Computed values

ordered In0.75Ga0.25As0.75P0.25 (P4/mmm) was studied in r²SCAN, where its density equals 6.466 g/cm³, its mean distance to the nearest neighbour equals 2.718 Å, its lattice constant a equals 3.937 Å, its lattice constant c equals 11.10 Å and its mean distance from the P site to its 6 nearest neighbours equals 2.768 Å.

Within r²SCAN, Ca3WO6 (Fm-3m) is found to have a density of 4.823 g/cm³, a mean distance to the nearest neighbour of 2.135 Å, a lattice constant a of 8.198 Å and a mean distance from the Ca site to its first shell of neighbours of 2.760 Å.

Within r2SCAN+rVV10, CoPtSe4 (P2/c) is found to have a density of 8.274 g/cm³ and a mean distance to the nearest neighbour of 2.394 Å.

IrNi7 (Fm-3m) (+1.5% uniaxial strain along [001]) was studied in GGA-PBEsol, where its density equals 11.40 g/cm³, its mean distance to the nearest neighbour equals 2.478 Å, its shortest distance from Ir to its first shell of neighbours equals 2.478 Å, its longest distance from Ir to its first shell of neighbours equals 2.503 Å and its mean transverse strain equals -0.542 %.

Within r²SCAN, CsTcBr6 (R-3m) is found to have a density of 4.181 g/cm³, a mean distance to the nearest neighbour of 2.662 Å, a lattice constant a of 7.102 Å, a lattice constant c of 19.38 Å and a mean distance from the Br site to its first shell of neighbours of 2.473 Å.

Within r²SCAN, Ir4CuNi3 (Pmm2) is found to have a density of 16.44 g/cm³ and a mean distance to the nearest neighbour of 2.563 Å.

Within r²SCAN, MgHfPtZn (P-42m) is found to have a density of 11.32 g/cm³, a mean distance to the nearest neighbour of 2.792 Å, a lattice constant a of 6.486 Å and a lattice constant c of 6.461 Å.

Within GGA-PBEsol, CoMn3 (P4/nmm) (remark: doubtful) is found to have a density of 9.037 g/cm³, a mean distance to the nearest neighbour of 2.417 Å, a lattice constant a of 2.437 Å, a lattice constant c of 13.85 Å and a mean distance from the Mn site to its 12 nearest neighbours of 2.443 Å.

Within GGA-PBEsol, Li2CrBr5 (Cm) is found to have a density of 3.725 g/cm³, a mean distance to the nearest neighbour of 2.504 Å, a lattice constant a of 10.27 Å, a lattice constant b of 8.993 Å, a lattice constant c of 10.29 Å and a β of the conventional cell of 119.1 °.

Within GGA-PBEsol, perovskite KMgF3 (Pm-3m) is found to have a density of 3.143 g/cm³, a mean distance to the nearest neighbour of 2.161 Å, a lattice constant a of 3.992 Å and a mean distance from the Mg site to its 6 nearest neighbours of 1.996 Å. As measured, it has a density of 3.151 g/cm³ (perovskite, single crystal, 298 K, bulk density) and a = 3.989 Å (cubic perovskite).

Within r²SCAN, LiGaSe2 (P-4m2) is found to have a density of 4.230 g/cm³, a mean distance to the nearest neighbour of 2.448 Å, a lattice constant a of 3.907 Å, a lattice constant c of 6.034 Å and a mean distance from the Li site to its 4 nearest neighbours of 2.510 Å. Measurements on LiGaSe2 (Pna21) find a density of 4.24 g/cm³ (single crystal, calculated from X-ray cell).

Mo3MnSn2C2 (P3m1) was studied in r²SCAN, where its density equals 8.546 g/cm³, its mean distance to the nearest neighbour equals 2.319 Å, its lattice constant a equals 3.193 Å, its lattice constant c equals 13.30 Å and its mean distance from the Sn site to its first shell of neighbours equals 3.138 Å.